Calculated properties

Formula; Space group; Functional; Result; expt.
Al2BaSi2; #63; r2SCAN; "ρ (I ∥ a) at 300 K 54 μΩ·cm; b-axis resistivity at 300 K 47 μΩ·cm; ρ_c(300 K) 110 μΩ·cm"; -
orthorhombic WB; -; PBEsol+SOC; "ρ (I ∥ a) at 300 K 18 μΩ·cm; b-axis resistivity at 300 K 14 μΩ·cm; ρ_c(300 K) 13 μΩ·cm"; resistivity = 25 μΩ cm (β, orthorhombic Bf CrB-type)
InCuLu; #189; r2SCAN; "ρ (I ∥ a) at 300 K 38 μΩ·cm; ρ_c(300 K) 12 μΩ·cm"; -
Sc4RhPd3; P4/mmm; r2SCAN; "ρ (I ∥ a) at 300 K 11 μΩ·cm; ρ_c(300 K) 12 μΩ·cm"; -
AgHf2; #139; r2SCAN; "ρ (I ∥ a) at 300 K 18 μΩ·cm; ρ_c(300 K) 19 μΩ·cm"; -
PtDyAs; #194; r2SCAN; "ρ (I ∥ a) at 300 K 49 μΩ·cm; ρ_c(300 K) 40 μΩ·cm"; -
Sr5Zn3; P4/mmm; r2SCAN; "ρ (I ∥ a) at 300 K 27 μΩ·cm; ρ_c(300 K) 26 μΩ·cm"; -
Ga2Lu; #74; r2SCAN; "ρ (I ∥ a) at 300 K 29 μΩ·cm; b-axis resistivity at 300 K 19 μΩ·cm; ρ_c(300 K) 29 μΩ·cm"; -